First-principles data

DD-r2SCAN run on diamond-cubic Ge (Fd-3m), Bi on Ge's site next to P on Ge's site, in its lowest form at each charge (remark: the pair may not be bound) finished: E(+2/0) - E_VBM = 0.19 eV, dε(+2/0)/dP, referenced to the VBM = -11 meV/GPa, pressure coefficient of the depth of the (+2/0) charge transition level below the conduction band edge = 60 meV/GPa
harmonic transition-state theory on optB88-vdW//rev-vdW-DF2 run on the reaction Al(CH3)2Cl* → Al(CH3)Cl* + CH3* on Al/Sc-terminated Al3Sc(111) precovered with 10.3 Sc per nm², 1.16 nm² cell (remark: the same calculation in rev-vdW-DF2 missed its lab check on clean surfaces' barriers; the barrier may be too high, as the path starts above the reactants' lowest state; may be too fast, as any rise to the separated fragments isn't counted) finished: log₁₀ of the surface reaction probability per collision from the gas phase at 300 °C = 0.0